Computed values

Calculations on O solute at the CSL-matched Mo(110)‖Ru(0001) interface (energetically most stable site, one solute per 1.05 nm², matched 15:16 in surface cells, 24.7° rotated, Ru at 3% and 0.9% strain) with r²SCAN (remark: an idealized interface, with no sites tried inside the Ru) yield a shortest O-Mo distance from the solute of 1.97 Å, an O solute charge from Bader analysis of -1.24 e and a Voronoi volume of the O solute of 10.4 Å3.